First-principles data

Al₂PtRh (space group #225)
functional: SevenNet-0 (machine-learned potential)
ΔE_f: -1.04 eV atom⁻¹

AlCoMnRu (space group #216)
functional: r²SCAN
ΔE_f: -0.36 eV atom⁻¹

LaSi₂Sr (space group #63)
functional: r²SCAN
ΔE_f: -0.68 eV atom⁻¹

BrCa₂F₃ (space group #224)
functional: PET-MAD-S 1.6 (machine-learned potential)
ΔE_f: -3.42 eV atom⁻¹

Li₄P₂Sr (space group #166)
functional: LDA
ΔE_f: -0.92 eV atom⁻¹

B₂Cl₂O₃Sn (space group #157)
functional: SevenNet-l3i5 (machine-learned potential)
remark: doubtful: it includes the strain energy of another functional's geometry
ΔE_f: -1.57 eV atom⁻¹

MgAuZn2 (space group P4/mmm)
functional: HSE06
ΔE_f: -0.25 eV atom⁻¹

Se₃SnTeZn₃ (space group #160)
functional: mBEEF
remark: doubtful: it includes the strain energy of another functional's geometry
ΔE_f: -0.48 eV atom⁻¹